{"formula": "bare NiAl(110)", "case": "surface Al atom (bonded to 6 Ni and 4 Al, and to O and C of the adsorbate; 0.1 Å above the adsorbate-free surface's top heavy atom) beside reacted Cr(CO)6 (split into C5CrO5 (on Al and Ni) and CO (on Ni)), coverage 1.08 per nm²", "xc": "r²SCAN+rVV10", "remark": "other products may be lower", "shortest Al–Ni bond [angstrom]": 2.46, "d_max(Al–Ni) [angstrom]": 2.80, "min. Al-Al bond distance [angstrom]": 2.86, "Al-Al bond length (max) [angstrom]": 2.99, "r(Al_surf–O_ads) [angstrom]": 1.83, "r(Al_surf–C_ads) [angstrom]": 2.09}
{"formula": "ZnEt2 adsorbed on a free monolayer of WSe2", "case": "coverage 0.66 per nm², intact", "xc": "r²SCAN+rVV10", "distortion energy of the surface on adsorption [eV]": 0.00, "adsorbate preparation energy [eV]": 0.01, "adsorbate-surface interaction energy relative to the deformed fragments [eV]": -0.52, "Ec^nl contribution to E_ads [eV]": -0.36}
{"formula": "interstitial O in a-InGaZnO4 cooled at a rate of 270 K ps⁻¹", "case": "at a site where it rests at charge 0 as a peroxide ion, with O bonded to Zn at 2.00 Å, In at 2.07 Å, Ga at 2.30 Å, and O bonded to Ga at 1.95 Å, In at 2.31 Å, In at 2.56 Å, Fermi level at the conduction band minimum, against ½O2", "xc": "HSE06 hybrid DFT", "remark": "a learned potential made the glass; not checked against measurements, and a related check on crystals missed; a single hole may be bound too weakly; one site in one model", "formation energy in charge state -1 [eV]": 0.40}
{"formula": "In2O3 (amorphous)", "case": "O atom (bonded to 4 In; 3.42 Å from the defect) at interstitial H (charge +1; as a hydroxyl; nearest metals In at 2.6 Å, In at 2.6 Å, In at 2.8 Å, In at 2.8 Å and In at 3.5 Å)", "xc": "r2SCAN meta-GGA", "remark": "such values missed their lab check; a learned potential made the glass", "¹⁷O NMR quadrupolar coupling parameter C_Q [MHz]": -1.97, "EFG asymmetry parameter η": 0.32}
{"formula": "wet-etch step in which aqueous HF2⁻ breaks the Zr-O bond of the ZrO2 cluster model ZrF3-OZr(OH)3", "case": "3 further explicit waters, etchant at 1 mol/L, a path on which the metal first binds the new group", "xc": "PBE0-D3(BJ)/SMD//B3LYP-D4", "remark": "this method missed its lab check; the metal has fewer neighbors than in many solids, so may react far more easily than its film; the metal may hold too few waters; ωB97M-V's barriers on metals are below measured ones; forms with a further bridge, which can be much lower, were left out", "ΔG‡ at 25 °C (maximum rise in G from the reactants or any prior minimum) [kJ/mol]": 50.4, "decadic logarithm of the Eyring–Polanyi rate per bond in s⁻¹ at 25 °C with etchant at 1 mol dm⁻³": 4.0}
{"formula": "InP (F-43m) with Be on 3.12% of the In sites (6.1×10²⁰ cm⁻³)", "case": "periodic array of neutral dopants, at the undoped r2SCAN+rVV10 lattice, no spin-orbit coupling", "xc": "TASK on r²SCAN geometries", "remark": "not checked against measurements", "ratio of free-hole concentration to dopant concentration": 1}
{"formula": "O at the Al Σ3 (111)[1-10] symmetric tilt GB (fcc)", "case": "one solute atom per 0.83 nm²", "xc": "r2SCAN meta-GGA", "remark": "not checked against measurements", "energy change on moving the solute from an interstitial site in bulk Al to its most stable site on either fracture surface [eV]": -0.89}
{"formula": "MgY2Ge2", "sg": "P4/mbm", "case": "r2SCAN structure", "xc": "r²SCAN+SOC", "average Fermi velocity [×10⁵ m/s]": 5.17}
{"formula": "P21/c Hf0.5Zr0.5O2 with 6.25% of the cations replaced by Sb, charge-balanced by O vacancies at 1.56% site concentration", "case": "stress-free, one quasi-random Hf15Zr15Sb2O63 cell", "xc": "HSE06 hybrid DFT", "one third of the trace of the static dielectric tensor at fixed strain": 19.0, "smallest principal static relative permittivity, strain-clamped": 16.6, "intermediate principal static dielectric constant at constant strain": 19.6, "largest principal static εr at constant strain": 20.8}
{"formula": "gas-phase dissociative electron attachment e⁻ + nPrOH → CH3CH2CH2O⁻ + H", "case": "parent molecule: 1-propanol", "xc": "CCSD(T)//ωB97X-D3(BJ)", "remark": "not checked against measurements", "Eth (thermochemical, 0 K) [eV]": 2.70}
{"formula": "single tungsten atom on the (100) face of copper", "xc": "transition-state theory on PBEsol with r²SCAN+rVV10's prefactor", "remark": "the same calculation in r2SCAN+rVV10 missed its lab check on barriers; functionals disagree on its spin", "adatom hop rate per path along the easy diffusion direction at 25 °C [s⁻¹]": 0.011, "adatom hop rate per path along the easy diffusion direction at 100 °C [s⁻¹]": 8.7, "adatom hop rate per path along the easy diffusion direction at 250 °C [s⁻¹]": 17000, "adatom hop rate per path along the easy diffusion direction at 400 °C [s⁻¹]": 1.1e+06}
{"formula": "amorphous 2:1:1 indium-gallium-zinc oxide", "case": "In atom (bonded to 6 O; to 5 O without the defect; 2.90 Å from the defect) at interstitial H (charge -1; as a hydroxyl; nearest metals Zn at 2.4 Å, Ga at 2.9 Å, In at 2.9 Å, In at 2.9 Å and In at 3.0 Å)", "xc": "HSE06 on r²SCAN geometries", "remark": "such values missed their lab check, which had only other elements; a learned potential made the glass; it may ionize in a larger cell; metals trap two of the electrons, and in HSE06 such forms are almost never as stable as charge +1", "¹¹⁵In quadrupolar coupling constant C_Q [MHz]": -326}